Simulation summary

F-terminated amorphous Al₂O₃ (7.2 F nm⁻²), surface Al atom (bonded to F and 4 O, and to C of the adsorbate; 1.8 Å below the adsorbate-free surface's top heavy atom) beside intact adsorbed CO, adsorbate coverage of 0.90 per nm²
functional: HSE06 ΔSCF on r2SCAN+rVV10 geometries
remark: its lab check passed, but had no case like this; one small patch, and a learned potential made the glass; the surface is metastable, as it has a lower form
Al 2p3/2 BE shift from the substrate signal: 0.80 eV